{"compound": "InGaZnO4 with an amorphous structure", "system": "O atom (bonded to 2 In and 2 Zn; 3.56 Å from the defect) at an O vacancy holding two H (charge +2; as one H on metal and a hydroxyl; the missing O was bonded to 3 In and 1 Zn; nearest metals Zn at 1.7 Å, In at 2.2 Å, In at 2.3 Å, In at 2.5 Å and Zn at 3.0 Å)", "method": "HSE06 on r²SCAN geometries", "remark": "such values missed their lab check; a learned potential made the glass", "oxygen-17 quadrupolar coupling C_Q [MHz]": -2.63}